{"formula": "In2Ga4As5Sb", "sg": "Pm", "case": "Fe substituting for Ga (site 1 of 4), 1 in 8", "xc": "r2SCAN+rVV10", "remark": "doubtful: the moment doesn't fit the electron count, so bands are partly filled on this k-mesh", "M_tot per cell [Bohr magnetons]": 4.331, "maximum local spin moment [Bohr magnetons]": 3.494}
{"formula": "RbAlS2", "sg": "Ama2", "case": "P substituting for S (5-fold site), 1 in 16", "xc": "PBEsol+D3(BJ)", "M_tot per cell [Bohr magnetons]": 1, "maximum local spin moment [Bohr magnetons]": 0.656}
{"formula": "zinc-blende BeS", "sg": "F-43m", "case": "Sb substituting for Be, 1 in 16", "xc": "HSE", "remark": "doubtful", "M_tot per cell [Bohr magnetons]": 0.250, "maximum local spin moment [Bohr magnetons]": 0.102}
{"formula": "In₂Al₄P₅Sb", "sg": "P3m1", "case": "neutral copper at an interstitial site (Cuᵢ), supercell size: 36 atoms", "xc": "GGA-PBEsol", "remark": "doubtful", "M_tot per cell [Bohr magnetons]": 0.957}